DFT results

Ba3GeSe4 in P4/mmm, #123 was studied in PBEsol (remark: without LO-TO splitting), where its highest Γ-point phonon frequency equals 192 1/cm.

Al3GaO6 in Pm, #6 ((001) plane strained biaxially by +0.8%) was studied in PBEsol, where its maximum first-shell O–neighbour separation r_max equals 2.034 Å and its strain perpendicular to the (001) plane equals -0.451 %.

Within HSE06, BeGeSb2 in P3m1, #156 is found to have a calculated band gap of 0.00 eV.

Within PET-OMat-S (machine-learned potential), Pd2Si in Fm-3m, #225 (remark: without LO-TO splitting) is found to have a highest Γ-point phonon frequency of 307 1/cm.

CdGeO3 in R-3c (+1% biaxial strain in the (0001) plane) was studied in r2SCAN, where its orientationally averaged effective hole mass (harmonic average) equals 2.009 m0, its E(ε) − E(0) equals 2.940 meV per atom and its half-trace of the in-plane stress tensor (compression negative) equals 4.758 GPa.

Within WC, Cd2O7Re2 in Fd-3m, #227 is found to have an E_form of -1.48 eV/atom.

Within PBE0@PBE, rutile HfO2 in P4_2/mnm, #136 is found to have a calculated band gap of 6.50 eV. As measured, HfO2 (phase not stated) has a band gap of 5.6 eV (approximate, gate dielectric).

N8Si5Ti in R-3m, #166 was studied in PBE, where its calculated density equals 3.985 g/cm3, its mean NN distance equals 1.835 Å, its a-axis length equals 5.617 Å, its c-axis length equals 13.74 Å and its mean Ti-site bond distance (CN = 6) equals 2.006 Å.

Within PBE, CoNiAl2 in P4/mmm is found to have an a-axis length of 2.892 Å, a c-axis length of 5.691 Å, a calculated density of 5.987 g/cm3, a mean NN distance of 2.484 Å, a shortest center-to-vertex distance in the Al coordination polyhedron of 2.476 Å and a maximum first-shell Al–neighbour separation r_max of 2.897 Å.

GaTaAs2Br2 in Pm (at 0.5 GPa) was studied in PBE+D3(BJ), where its a-axis length equals 5.812 Å, its lattice parameter b equals 3.585 Å, its c-axis length equals 6.526 Å, its calculated density equals 6.865 g/cm3, its mean NN distance equals 2.591 Å and its shortest center-to-vertex distance in the Ta coordination polyhedron equals 2.543 Å.

SSeSn in P3m1, #156 (with the lattice vectors of GeSSe) was studied in LDA, where its C44 equals 17.67 GPa.

Within LDA, a two-dimensional structure of Bi2GeSe2Te2 (remark: doubtful) is found to have an E_vac − E_VBM of 5.37 eV.

CO2 in C2, #5 was studied in PBEsol, where its shortest interatomic distance involving C equals 1.374 Å.

Within r2SCAN, L12 Al3Sc (under 12 GPa pressure) is found to have an average volume per atom of 15.4 Å³/atom.

TiRhNi2 in P63/mmc was studied in PBE, where its calculated k-mesh bandgap (can be wider than the actual bandgap, values under 0.1 eV given as 0) equals 0.00 eV.

Bi2Zn3 in Pn-3m, #224 (under 1.5 GPa pressure) was studied in MACE-MPA-0 (machine-learned potential), where its average volume per atom equals 27.3 Å³/atom.